DFT results

TaWMo2C4 (P3m1), neutral Ta vacancy, 32-atom cell, from the pure elements / PET-OMat-S (machine-learned potential) / formation energy: 4.95 eV
CaMgRb2Sb2 (P-4m2, #115), neutral antimony monovacancy, vs. pure elements, 24 atoms/cell / DFT (PBEsol) / formation energy: 3.09 eV
C2HfTa3 (P63/mmc, #194), neutral hydrogen interstitial defect, vs. pure elements, 48 atoms/cell / DFT (PBEsol) / formation energy: -0.91 eV
Co3Sn2 (R-3m, #166), neutral tin monovacancy (6-fold site), 30-atom supercell, Co-rich conditions / DFT (PBEsol) / formation energy: 2.37 eV